LDA predicts that trigonal Mo2STe3 [P3m1] (remark: doubtful: it includes the strain energy of another functional's geometry) has a heat of formation of -0.45 eV/atom.